Within r2SCAN+U and HSE06, monoclinic MnFeV4O12 (C2) is found to have a maximum thickness-shear electromechanical coupling coefficient k² of 0.4 %, a largest effective transverse piezoelectric coefficient of a clamped film of 0.17 C/m2 and a highest piezoelectric harvester figure of merit of 0.38 GPa.
Within r2SCAN, monoclinic ScNbO4 (C2/c) is found to have a frequency of the strongest IR mode of 564 1/cm, a highest infrared intensity among the vibrational modes of 1388 km/mol, a total infrared absorption intensity of 7981 km/mol and a highest polar LO phonon frequency of 851 1/cm.
Within HSE06, trigonal Sr3ZnNb2O9 (P-3m1) is found to have a high-frequency dielectric constant ε∞ of 4.21, a n of 2.05, a Δn of 0.024, a reflectivity below the band gap of 0.119 and an electronic polarisability of 24.0 Å³ per formula unit.
Within r2SCAN with spin–orbit coupling, p-type conduction in tetragonal Pr2O2Te (I4/mmm) is found to have a (S²σ/τ)_max at T = 300 K of 43 ×10¹⁰ W/(m K² s), a (S²σ/τ)_max at T = 600 K of 87 ×10¹⁰ W/(m K² s) and a (S²σ/τ)_max at T = 900 K of 120 ×10¹⁰ W/(m K² s).
Within r2SCAN with spin–orbit coupling, beta-Sr2GeN2 (remark: The undoped crystal's own electrons and holes change the coefficient by 10 μV/K or more up to 10²⁰ per cm³ at 300 K, up to 10²⁰ at 600 K and up to 10²⁰ at 900 K, and the second set's often at heavier doping and lower temperature too. Those values, of which some even have their sign reversed, hang on the overlap, and on giving electrons and holes the same relaxation time. r2SCAN can close a real gap. HSE06 gives these bands a gap of 0.01 eV) is found to have a Seebeck coefficient along a at zero doping and T = 300 K of -18 μV/K, a Seebeck coefficient along a at zero doping and T = 600 K of -25 μV/K, a Seebeck coefficient along a at zero doping and T = 900 K of -26 μV/K, a b-axis Seebeck coefficient αb (undoped, T = 300 K) of 15 μV/K, a b-axis Seebeck coefficient αb (undoped, T = 600 K) of 44 μV/K and a b-axis Seebeck coefficient αb (undoped, T = 900 K) of 52 μV/K.
Within PBEsol+U, monoclinic MgMnTi(PO4)3 (Cc) is found to have a high-frequency dielectric constant ε∞ of 3.94, a vibrational part of the static dielectric constant of 7.13, a n of 1.98, a Δn of 0.067, a reflectivity below the band gap of 0.109 and an electronic polarisability of 25.6 Å³ per formula unit.
Within r2SCAN+U and HSE06, fluorite-type CoF2 is found to have a frequency of the strongest IR mode of 258 1/cm, a highest infrared intensity among the vibrational modes of 690 km/mol, a total infrared absorption intensity of 690 km/mol and a highest polar LO phonon frequency of 458 1/cm.
tetragonal SrSnP (P4/nmm) was studied in r2SCAN, where its ħω_p,a equals 4.9 eV and its ωp (E ∥ c) equals 1.8 eV.
Within r2SCAN with spin–orbit coupling, conduction electrons in monoclinic YBiS3 (P21/m) is found to have a thermoelectric power (TEP) at 300 K with doping of 1e+18 per cubic centimetre of -588 μV/K, a thermoelectric power (TEP) at 300 K with doping of 1e+19 per cubic centimetre of -390 μV/K, a thermoelectric power (TEP) at 300 K with doping of 1e+20 per cubic centimetre of -200 μV/K and a thermoelectric power (TEP) at 300 K with doping of 1e+21 per cubic centimetre of -53 μV/K.
Within r2SCAN, Mg3Pt2Au (P4/mmm) is found to have a ħω_p,a of 6.3 eV and an ωp (E ∥ c) of 7.6 eV.
Within r2SCAN+rVV10, CsFe2Se3 (Cmcm) (remark: without LO-TO splitting) is found to have a highest Γ-point phonon frequency of 313 1/cm.
tetragonal Ti2FePtSb2 (I-42d) was studied in r2SCAN, where its mean on-site force constant Φii of Ti equals 162 N/m, its mean on-site force constant Φii of Fe equals 201 N/m, its mean on-site force constant Φii of Pt equals 208 N/m and its mean on-site force constant Φii of Sb equals 208 N/m.
gillardite (Cu3Ni(OH)6Cl2) was studied in r2SCAN+U and HSE06, where its ε(0) equals 6.
Within HSE06 with spin–orbit coupling, p-type conduction in monoclinic Ca2Hf3O8 (C2/m) is found to have a (S²σ/τ)_max at T = 300 K of 24 ×10¹⁰ W/(m K² s), a (S²σ/τ)_max at T = 600 K of 31 ×10¹⁰ W/(m K² s) and a (S²σ/τ)_max at T = 900 K of 32 ×10¹⁰ W/(m K² s).
monoclinic InTeBr (P21/c) (at T = 300 K) was studied in r2SCAN+rVV10, where its median phonon mean free path for heat conduction equals 14 nm, its median speed of heat-carrying phonons equals 1.2 km/s and its median heat-carrier lifetime equals 9.7 ps.
monoclinic In2TeSe2 (C2/m) (at T = 300 K) was studied in r2SCAN+rVV10, where its force from third-order IFCs as % of that from second-order IFCs at classical thermal displacements equals 21, its percentage share of four-phonon interactions in the scattering of heat-conducting phonons equals 17 and its wave-like tunneling share of κL in percent equals 10.
Within r2SCAN and r2SCAN+rVV10, monoclinic GeSeS (P21/c) is found to have a highest polar LO phonon frequency of 405 1/cm.
Within PBEsol on HSE06 bands with spin–orbit coupling, holes in AgCd2InS4 (I-42m) is found to have a conductivity effective mass m*a (300 K) of 1.2 mₑ and a conductivity effective mass along the c axis at 300 K of 0.72 mₑ.
orthorhombic Zn7P10 (Fdd2) (at T = 300 K) was studied in r2SCAN, where its median phonon mean free path for heat conduction equals 68 nm, its median speed of heat-carrying phonons equals 3.2 km/s and its median heat-carrier lifetime equals 15 ps.
Within r2SCAN, orthorhombic NdOF (Pnma) is found to have a mean on-site force constant Φii of Nd of 243 N/m, a mean on-site force constant Φii of O of 180 N/m and a mean on-site force constant Φii of F of 65 N/m.
Within r2SCAN+U, tetragonal Ba10MnRu4O20 (I4/mmm) is found to have an arithmetic mean of the phonon frequencies of 258 1/cm, a Debye characteristic temperature from the first moment of the phonon spectrum of 496 K, a width of the largest phonon bandgap of 0 1/cm, a zero-point energy (ZPE) of 48.1 meV per atom and a constant-volume specific heat (Cv, 298 K) of 0.349 J g⁻¹ K⁻¹.
tetragonal TaMoN (P4/nmm) was studied in r2SCAN, where its relative change in cell parameter a (%) for a relative volume change of 1% equals 0.30 and its linear strain along c (%) per 1% increase in volume equals 0.39.
P-type conduction in rhombohedral BTe (R-3m) was studied in r2SCAN with spin–orbit coupling, where its thermoelectric power (TEP) at 600 K with doping of 1e+18 per cubic centimetre equals 538 μV/K, its thermoelectric power (TEP) at 600 K with doping of 1e+19 per cubic centimetre equals 343 μV/K, its thermoelectric power (TEP) at 600 K with doping of 1e+20 per cubic centimetre equals 174 μV/K and its thermoelectric power (TEP) at 600 K with doping of 1e+21 per cubic centimetre equals 45 μV/K.
Within r2SCAN+U, triclinic CoMoO3(SeO3)·H2O (P-1) is found to have a one-dimensional rms displacement of Co atoms at 0 K of 0.044 Å, a one-dimensional rms displacement of Mo atoms at 0 K of 0.033 Å, a one-dimensional rms displacement of H atoms at 0 K of 0.137 Å, a one-dimensional rms displacement of Se atoms at 0 K of 0.039 Å and a one-dimensional rms displacement of O atoms at 0 K of 0.063 Å.